Within r2SCAN+D3(BJ)-ATM, a neutral La vacancy in La2CdZnAs2O2 [P-4m2] (32-atom cell, from the pure elements) (remark: doubtful: it includes the strain energy of another functional's geometry) is found to have a defect formation enthalpy ΔH$_f$ of 8.97 eV. Within DFT (PBEsol), a neutral La-on-Y antisite in LaYInGa [P4mm] (32-atom cell, from the pure elements) is found to have a defect formation enthalpy ΔH$_f$ of 0.28 eV. Neutral C at an interstitial site (C$_{\mathrm{i}}$) in Zr$_2$NbPt$_9$ [P4/mmm] (24-atom cell, from the pure elements) was studied in DFT (r2SCAN), where its defect formation enthalpy ΔH$_f$ equals 2.40 eV. A neutral vacancy on the Si sublattice (V$_{\mathrm{Si}}$) (4-fold site) in Pt$_2$GeSi$_2$ [P-1] (30-atom cell, from the pure elements) was studied in DFT (PBEsol), where its defect formation enthalpy ΔH$_f$ equals 2.15 eV. Within PET-OMat-S (machine-learned potential), a neutral vacancy on the N sublattice (V$_{\mathrm{N}}$) (site 4 of 5) in InAl$_5$N$_5$P [Cm] (36-atom cell, from the pure elements) is found to have a defect formation enthalpy ΔH$_f$ of 2.20 eV. A neutral Zn vacancy (next to 2 Ni and 9 Zn) in NiZn6 [Cmcm] (28-atom cell, Ni-rich) was studied in hybrid DFT (HSE06) (remark: doubtful: it includes the strain energy of another functional's geometry), where its defect formation enthalpy ΔH$_f$ equals 0.72 eV. Within hybrid DFT (HSE06), a neutral vacancy on the Ta sublattice (V$_{\mathrm{Ta}}$) in TaNb$_5$As$_3$P$_3$ [Imm2] (48-atom cell, from the pure elements) (remark: doubtful: it includes the strain energy of another functional's geometry) is found to have a defect formation enthalpy ΔH$_f$ of 4.32 eV. A neutral Ir-on-Al antisite in Ta2IrAl3 [P63/mmc] (36-atom cell, from the pure elements) was studied in DFT (r2SCAN), where its defect formation enthalpy ΔH$_f$ equals -0.19 eV. A neutral Tl interstitial in AgTlRhF6 [P312] (27-atom cell, from the pure elements) was studied in DFT (r2SCAN), where its defect formation enthalpy ΔH$_f$ equals -2.33 eV. Within MACE-MPA-0+D3(BJ) (machine-learned potential), a neutral vacancy on the In sublattice (V$_{\mathrm{In}}$) (site 3 of 5) in In$_5$GaNAs$_5$ [P1] (24-atom cell, from the pure elements) is found to have a defect formation enthalpy ΔH$_f$ of 2.29 eV. Within BEEF-vdW, a neutral As vacancy in InGaAsSb [Pmn21] (32-atom cell, from the pure elements) (remark: doubtful: it includes the strain energy of another functional's geometry) is found to have a defect formation enthalpy ΔH$_f$ of 1.89 eV. Within DFT (r2SCAN), a neutral vacancy on the Ag sublattice (V$_{\mathrm{Ag}}$) (site 2 of 3) in Ag$_6$TaNbS$_8$ [P-4m2] (32-atom cell, from the pure elements) is found to have a defect formation enthalpy ΔH$_f$ of 1.08 eV.